C10H7F3N2O2S (space group P-1)
functional: r2SCAN+rVV10
effective mass of holes at an angle of 24° to [101]: 6.7 m_0
effective mass of holes at an angle of 11° to [10−1]: 11 m_0

SrLaCuSe3 (space group Pnma)
functional: r2SCAN+rVV10
a-axis hole effective mass: 0.71 m_0
b-axis hole effective mass: 1.5 m_0
c-axis hole effective mass: 1.6 m_0

LaSe<sub>2</sub> (lanthanum diselenide) (space group P4bm)
functional: r2SCAN+rVV10
hole effective mass in the ab plane: 0.19 m_0
c-axis hole effective mass: 23 m_0

Fr<sub>2</sub>RbNiF<sub>6</sub> (francium rubidium nickel fluoride) (space group I4/mmm)
functional: r2SCAN+U
hole effective mass in the ab plane: 27 m_0
c-axis hole effective mass: 1.3 m_0

RbKAgH3 (space group P21/m)
functional: DFT (r2SCAN)
hole effective mass m<sub>h</sub>* at 7° from the (100) normal: 1.3 m_0
b-axis hole effective mass: 8.5 m_0
hole eff. mass (7° from c): 14 m_0

CuNiI<sub>4</sub> (copper nickel iodide) (space group C2)
functional: r2SCAN+U+rVV10
c-axis hole effective mass: 0.93 m_0
b-axis hole effective mass: 3.2 m_0
hole effective mass perpendicular to the bc plane: 5.0 m_0

AgMnO<sub>8</sub>Se<sub>2</sub> (space group P-1)
functional: DFT (r2SCAN)
effective mass of holes at an angle of 11° to [1−11]: 3.2 m_0
hole effective mass m<sub>h</sub>* at 13° from [010]: 5.2 m_0
effective mass of holes at an angle of 25° to [10−1]: 29 m_0

AsF<sub>6</sub>PbTl (space group P3)
functional: r2SCAN+rVV10
hole effective mass in the ab plane: 6.9 m_0
c-axis hole effective mass: 3.0 m_0

Li2Mg3Si2 (space group R3m)
functional: DFT (r2SCAN)
hole effective mass in the ab plane: 0.27 m_0
c-axis hole effective mass: 1.1 m_0

CsGeHoSe<sub>3</sub> (space group P2<sub>1</sub>/m)
functional: r2SCAN+rVV10
b-axis hole effective mass: 0.45 m_0
effective mass of holes in the [101] direction: 0.99 m_0
effective mass of holes at an angle of 13° to [10−1]: 22 m_0

NiSc<sub>2</sub>TiO<sub>6</sub> (nickel scandium titanium oxide) (space group R3)
functional: r2SCAN+U
hole effective mass in the ab plane: 13 m_0
c-axis hole effective mass: 12 m_0

Nd<sub>2</sub>MgSnO<sub>6</sub> (neodymium magnesium tin oxide) (space group P2<sub>1</sub>/c)
functional: DFT (r2SCAN)
b-axis hole effective mass: 4.7 m_0
effective mass of holes at an angle of 20° to [101]: 5.9 m_0
effective mass of holes at an angle of 15° to [10−1]: 6.8 m_0

Br<sub>6</sub>ClNb<sub>3</sub>S (space group P3m1)
functional: r2SCAN+rVV10
hole effective mass in the ab plane: 6.8 m_0
c-axis hole effective mass: 8.4 m_0

WMo3Se4S4 (space group P3m1)
functional: r2SCAN+rVV10
hole effective mass in the ab plane: 0.68 m_0
c-axis hole effective mass: 4.2 m_0

KMo2O2F9 (space group P2/c)
functional: r2SCAN+rVV10
hole effective mass at 3° from the a axis: 10 m_0
b-axis hole effective mass: 16 m_0
valence-band hole effective mass at an angle of 3° to the reciprocal axis c*: 22 m_0

Li2PrDyO2Se2 (space group #99)
functional: DFT (r2SCAN)
hole effective mass in the ab plane: 0.62 m_0
c-axis hole effective mass: 1.6 m_0

H<sub>2</sub>KPS<sub>2</sub> (space group C2/c)
functional: DFT (r2SCAN)
effective mass of holes in the [10−1] direction: 1.3 m_0
b-axis hole effective mass: 6.6 m_0
effective mass of holes at an angle of 9° to [101]: 12 m_0

As<sub>2</sub>CuMg<sub>2</sub>O<sub>8</sub> (space group P-1)
functional: DFT (r2SCAN)
hole effective mass at 2° from the a axis: 5.1 m_0

NaTaN<sub>2</sub> (sodium tantalum nitride) (space group R-3m)
functional: DFT (r2SCAN)
hole effective mass in the ab plane: 0.30 m_0
c-axis hole effective mass: 16 m_0

Br<sub>2</sub>ClSc (space group C2/m)
functional: r2SCAN+rVV10
effective mass of holes at an angle of 7° to [101]: 0.73 m_0
effective mass of holes at an angle of 8° to [10−1]: 2.2 m_0
b-axis hole effective mass: 2.3 m_0

Cs<sub>2</sub>AgNbO<sub>4</sub> (cesium silver niobium oxide) (space group I-4)
functional: DFT (r2SCAN)
hole effective mass in the ab plane: 4.9 m_0
c-axis hole effective mass: 4.7 m_0

O<sub>8</sub>P<sub>2</sub>U (space group C2/m)
functional: r2SCAN+rVV10
b-axis hole effective mass: 11 m_0
a-axis hole effective mass: 17 m_0

C<sub>20</sub>H<sub>18</sub>I<sub>4</sub>N<sub>4</sub>O<sub>2</sub> (space group P-1)
functional: r2SCAN+rVV10
a-axis hole effective mass: 0.059 m_0
valence-band hole effective mass at an angle of 7° to the reciprocal axis c*: 4.8 m_0

Tl<sub>2</sub>NpSnS<sub>4</sub> (thallium neptunium tin sulfide) (space group P2/m)
functional: r2SCAN+rVV10
effective mass of holes at an angle of 17° to [101]: 0.27 m_0
b-axis hole effective mass: 0.29 m_0
effective mass of holes at an angle of 13° to [10−1]: 1.5 m_0

Sr<sub>2</sub>InAlO<sub>5</sub> (strontium indium aluminum oxide) (space group Cmc2<sub>1</sub>)
functional: DFT (r2SCAN)
a-axis hole effective mass: 4.3 m_0
c-axis hole effective mass: 6.6 m_0
b-axis hole effective mass: 13 m_0

B<sub>2</sub>CeNiO<sub>6</sub> (space group R-3)
functional: r2SCAN+U
hole effective mass in the ab plane: 4.4 m_0
c-axis hole effective mass: 9.3 m_0

Zn2MnWN4 (space group I-42m)
functional: DFT (r2SCAN)
hole effective mass in the ab plane: 0.98 m_0
c-axis hole effective mass: 1.0 m_0

C<sub>14</sub>H<sub>14</sub>N<sub>4</sub>O<sub>6</sub> (space group P-1)
functional: r2SCAN+rVV10
hole effective mass perpendicular to the bc plane: 42 m_0

Tl<sub>5</sub>NpS<sub>5</sub> (thallium neptunium sulfide) (space group P-1)
functional: r2SCAN+rVV10
hole effective mass m<sub>h</sub>* at 12° from the (100) normal: 0.72 m_0
effective mass of holes at an angle of 10° to [011]: 2.5 m_0
effective mass of holes at an angle of 11° to [01−1]: 3.3 m_0

Ag4SCl2 (space group P21/m)
functional: r2SCAN+rVV10
b-axis hole effective mass: 0.84 m_0
a-axis hole effective mass: 2.0 m_0
m<sub>h</sub>* (⊥ ab plane): 14 m_0

Br<sub>2</sub>PtSe<sub>2</sub> (space group C2/m)
functional: r2SCAN+rVV10
b-axis hole effective mass: 0.37 m_0
hole eff. mass (3° from c): 0.80 m_0
hole effective mass m<sub>h</sub>* at 3° from the (100) normal: 7.1 m_0

SrY<sub>2</sub>F<sub>8</sub> (strontium yttrium fluoride) (space group P4/mmm)
functional: DFT (r2SCAN)
hole effective mass in the ab plane: 2.2 m_0
c-axis hole effective mass: 37 m_0